Simulation summary

Within r2SCAN+rVV10, monoclinic VTe4Br (space group No. 15) is found to have a ΔHf of -0.32 eV/atom.
orthorhombic IrNiZr2 (space group No. 31) was studied in r²SCAN, where its elastic constant C44 equals 31.2 GPa, its elastic constant C55 equals 58.0 GPa and its elastic constant C66 equals 59.1 GPa.